| formula | case | theory | remark | result |
|---|---|---|---|---|
| oxygen vacancy (V_O) in amorphous indium tin oxide with In:Sn = 1:1 | Fermi energy at EC, chemical potential set by ½O2 | DFT-r2SCAN | a learned potential made the glass; not checked against measurements; some of its traps are shallow in r2SCAN, and may ionise in a larger cell | standard deviation of the formation energy over sites, charge state 0 0.53 eV |
| bare monoclinic HfO2(001) | ordered monolayer of the thiol C11H25NS (R-SH → RS* + H*, R = 11-aminoundecyl, H* on a surface anion), 3.79 molecules per nm², 1 per cell | r2SCAN+rVV10 on rev-vdW-DF2 geometries | not checked against measurements; the surface may rebuild to a lower form | grafting energy per molecule from the vapour onto the ungrafted surface (favourable when negative) -2.79 eV |
| gas-phase abstraction Ir(Me-amd)(CO)2 + CH3 → Ir(CH3NC(CH2)NCH3)(CO)2 + CH4 | Me-amd: N,N'-dimethylacetamidinate | PBE0-D3(BJ)//ωB97X-D3(BJ) | the same calculation in ωB97M-V missed its lab check on transition metals' reaction enthalpies | enthalpy of reaction at 298 K -41.1 kJ/mol |
| amorphous SiO2 with 4.1 OH per nm² | surface O atom (bonded to Si, and to Zn of the adsorbate; 0.4 Å below the adsorbate-free surface's top heavy atom; one of 2 alike) beside the adsorbed product of the step O-H* + O-Zn(OH)* → (O)2Zn* + H2O (earlier: ZnMe2 binds at O-H and loses Me as CH4, then H2O replaces the grafted group's Me with OH, releasing CH4), coverage 0.69 per nm² | r2SCAN ΔSCF on r2SCAN+rVV10 geometries | its lab check passed, but had no case like this; one small patch, and a learned potential made the glass; the surface is metastable, as it has a lower form; the product may have lower forms | O 1s core ionization energy (relative to the vacuum level of the surface with no adsorbate, calibrated using one experimental peak) 536.88 eV; O 1s BE shift from the substrate signal -1.33 eV; O 1s core-level shift excluding final-state screening, relative to the same line of the substrate -1.04 eV; final-state contribution to the O 1s core-level shift relative to the substrate peak -0.29 eV |
| SiHCl3 adsorbate on the Si termination of NiSi2(111) with an existing PF3 adlayer (1.7 PF3 nm⁻²) | slab area 1.15 × 10⁻¹⁴ cm² per cell | r2SCAN+rVV10//rev-vdW-DF2 | the same calculation in rev-vdW-DF2 missed its lab check on clean surfaces | adsorption energy, with more negative values meaning stronger binding -0.43 eV; change in adsorption energy relative to the clean surface (positive = weaker binding) -0.02 eV |
| 180° DW parallel to (11-20) in R3c LiNbO3 | 180° Y wall under -1% basal-plane biaxial strain | r2SCAN+rVV10 | - | mean Li bond length in the bulk-like region of a domain 2.111 angstrom; mean Nb bond length in the bulk-like region of a domain 2.001 angstrom; average bond length of Li at the domain wall 2.122 angstrom; average bond length of Nb at the domain wall 1.989 angstrom; mean Li bond length at the transition state for domain-wall motion 2.129 angstrom; mean Nb bond length at the transition state for domain-wall motion 1.989 angstrom |
| interstitial C at the asymmetric 52.2° grain boundary (3 -4 0)/(2 -11 10) (Σ75) in fcc Ir | site ranked 145 of 160 from the most stable by a learned potential, 0.9 solute atoms per nm² | DFT-PBEsol | not checked against measurements; it moved off that site as it relaxed | segregation energy, E_seg = E(segregated) − E(most stable site in bulk Ir) -1.19 eV |
| AlN(0001) with 3/4 ML of F (1 ML = one per top-layer Al atom) | surface Al atom (bonded to 3 N; 2.0 Å below the adsorbate-free surface's top heavy atom) beside intact adsorbed SiH2Cl2, surface coverage 1.00 nm⁻² | r2SCAN on r2SCAN+rVV10 geometries | the slab has an unscreened polarization field; at best metastable, as a reacted form is lower; a bond of the surface opens | net Bader charge of the aluminum atom in the ground state 2.37 e; QTAIM charge of Al in the presence of the core hole, including the hole's charge 2.58 e |